trigonal Cs2K3Cu7P4 in P3m1 was studied in DFT (r2SCAN), where its net moment equals 0.0 μB/atom.

orthorhombic K3O(NO2) in Pmm2 was studied in r2SCAN+rVV10, where its net moment equals 0.0 μB/atom.

Within DFT (r2SCAN), CsAu2As in Cmcm is found to have a net moment of 0.0 μB/atom.

Within DFT (r2SCAN), monoclinic NiCo2Se4 in C2/m is found to have a net moment of 0.0 μB/atom.